- amorphous oxide of In and Zn in the atomic ratio 1:1, In atom (bonded to 5 O and 1 H; to 6 O without the defect; 1.95 Å from the defect) at an O vacancy holding one H (charge -1; as H on metal; the missing O was bonded to 3 In and 1 Zn; nearest metals In at 1.7 Å, In at 2.3 Å, In at 2.5 Å, In at 2.5 Å and Zn at 3.5 Å): DFT-r2SCAN (remark: not checked against measurements; a learned potential made the glass; it may ionize in a larger cell; metals trap two of the electrons, and in HSE06 such forms are almost never as stable as charge +1; without the cell's charged background, about 0.2 eV higher per unit of positive charge; with the core hole its sign may differ) initial-state In 1s binding-energy shift (relative to its element's mean in the defect-free film) -0.19 eV, initial-state In 1s binding-energy shift (relative to the same atom without the defect) 0.25 eV
- the reaction SiCl2CH3* → SiClCH3* + Cl* on Si-terminated CoSi2(111): rev-vdW-DF2 (remark: this method missed its lab check) activation barrier from the adsorbed reactant 0.22 eV
- electron-attachment-induced cleavage of vapor-phase Nb(O)H₃ into neutral Nb(O)H₂ and the atomic hydrogen anion: B2GP-PLYP-D3(BJ)//ωB97X-D3(BJ) (remark: not checked against measurements) thermochemical threshold energy at 0 K 2.37 eV
- fcc Au, Y on a lattice site: DFT-PBEsol (remark: this method missed its lab check) change in formation energy at a hydrostatic volume change of -1.5% 130 meV, change in formation energy at a hydrostatic volume change of +1.5% -126 meV, change in formation energy at -2% biaxial strain in the (111) plane 88 meV, change in formation energy at +2% biaxial strain in the (111) plane -121 meV, change in formation energy at -1% strain under uniaxial stress along [100] 2 meV, change in formation energy at +1% strain under uniaxial stress along [100] -10 meV
- aqueous-phase reaction between NH₃ and SiBr(SiH₃)₃ forming HBr and Si(NH₂)(SiH₃)₃, undissociated solutes at 1 mol L⁻¹ in pure water, no explicit solvent molecules: ωB97M-V/C-PCM//B3LYP-D4 (remark: checked against only a few measurements) Gibbs energy of reaction at 25 °C 60.1 kJ/mol
- initially bare rutile TiO2(110), after adsorbing 2.6 HCl per nm², 1.15 nm² cell: r2SCAN+rVV10 (remark: sensitive to the slab's thickness) mean Bader charge (added H bonded to 1 O) 0.62 e, mean H-O bond length (added H bonded to 1 O) 0.973 Å
- pseudomorphic Au on Zr(0001): rev-vdW-DF2 (remark: the same calculation in r2SCAN+rVV10 missed its lab check on wetting) energy per atom to add monolayer 1 from the unstrained bulk metal (negative if it wets) -0.92 eV, energy per atom to add monolayer 2 from the unstrained bulk metal 0.14 eV, energy per atom to add monolayer 3 from the unstrained bulk metal 0.21 eV, change in surface energy from the first monolayer, against the bulk metal -1.65 J/m², binding energy per atom of the first monolayer against free atoms (positive if bound) 4.29 eV, energy per atom to bury the first monolayer under the substrate's top layer 0.43 eV
- Pb₃Au (space group I4̄2m), DFT-r2SCAN optimised crystal structure: r2SCAN + Boltzmann transport with a constant relaxation time (remark: this method missed its lab check on Hall coefficients for a constant mean free path; a component's sign depends on the scattering that is assumed) ordinary weak-field Hall coefficient at 295 K (negative if electron-like) (field along a) 2.65 ×10⁻¹⁰ m³/C, ordinary weak-field Hall coefficient at 295 K (negative if electron-like) (field along c) 2.96 ×10⁻¹⁰ m³/C, ordinary weak-field Hall coefficient at 295 K (negative if electron-like) (averaged over directions) 2.75 ×10⁻¹⁰ m³/C
- bare (100) face of TiN, O atom (bonded to C, and to Ti of the surface; O-C 1.23 Å, O-surface Ti 2.11 Å) of intact adsorbed Mo(CO)6, surface concentration Γ = 0.86 nm⁻²: r2SCAN on r2SCAN+rVV10 geometries Bader charge of O (ground state) -1.24 e, Bader charge of O (with the core hole, counting its charge) -0.79 e, adsorbate's gain of Bader electrons with the core hole (which overstates the charge transfer) 0.87
- the first intermediate in the aqueous cleavage of the Si-Si bond of Si(OH)-Si at a corner of a ten-atom cage cut from silicon and capped with H, as on a (111) face (a cluster model of silicon) by HF, 3 further explicit waters, etchant at 1 mol/L, associative path; at this point: adduct: B3LYP-D4/C-PCM Si-Si distance (bond to the leaving group) 2.478 Å, Si-F distance (new bond) 1.864 Å, angle between the new bond and the bond to the leaving group 173 degrees
- baddeleyite (ZrO₂), pair made of the H interstitial and a substitutional N impurity at the O site, most favourable atomic arrangement for each defect charge: DFT-HSE06 (remark: not checked against measurements) relaxation volume (charge 0) 1.3 Å³, slope of the formation energy with tensile biaxial strain in the (001) plane (charge 0) -90 meV/%, slope of the formation energy with tensile strain under uniaxial stress along [100] (charge 0) -7 meV/%
- PbZrO3 (space group Pbam), Sn on Pb's site, on the 4g site with 4 O neighbours at a mean 2.50 Å: DFT-HSE06 (remark: the host's gap is unsure) transition level above valence band (+2/0) 1.40 eV, transition level below conduction band (+2/0) 2.49 eV
- amorphous In-Zn oxide (In:Zn = 5:1), Zn atom (bonded to 4 O; 2.59 Å from the defect) at interstitial H (charge -1; as H on metal; nearest metals In at 1.9 Å, In at 2.3 Å, Zn at 2.6 Å, Zn at 2.9 Å and In at 3.2 Å): LAK on r2SCAN geometries (remark: such values missed their lab check; a learned potential made the glass; usually not the lowest form at this charge) quadrupole coupling C_Q of ⁶⁷Zn 27.9 MHz
- InGaZnO₄ in the amorphous phase, O atom (of a hydroxyl; neighbours Ga at 1.92 Å (which has 4 O), In at 2.21 Å (6 O), Zn at 2.29 Å (5 O); H at 0.982 Å; 0.98 Å from the defect) at interstitial H (charge +1; as a hydroxyl; nearest metals Zn at 2.2 Å, Ga at 2.3 Å, In at 2.4 Å, In at 2.6 Å and Zn at 2.7 Å): r2SCAN ΔSCF (remark: a learned potential made the glass; without the cell's charged background, about 0.2 eV higher per unit of positive charge) core-level O 1s binding-energy shift (relative to its element's mean in the defect-free film) 1.94 eV
- TlNa₂ (space group C222₁), r2SCAN-relaxed structure, a < c < b: DFT-r2SCAN (remark: its Fermi surface is small, so slight doping could change this greatly) ballistic conductance per area (across the (001) plane) 0.0472 ×10¹⁵ S/m², ballistic conductance per area (across the (100) plane) 0.0496 ×10¹⁵ S/m², ballistic conductance per area (across the (010) plane) 0.0413 ×10¹⁵ S/m², ballistic conductance per area (across the (110) plane) 0.0474 ×10¹⁵ S/m², ballistic conductance per area (across the (101) plane) 0.0488 ×10¹⁵ S/m², ballistic conductance per area (across the (011) plane) 0.0467 ×10¹⁵ S/m²
- SnO₂:Ta (P42/mnm, 2.08% of Sn sites, [Ta] = 5.7×10²⁰ cm⁻³), neutral dopants arranged periodically, fixed undoped r2SCAN cell, without spin-orbit interaction: DFT-r2SCAN (remark: not checked against measurements) number of free electrons per dopant 1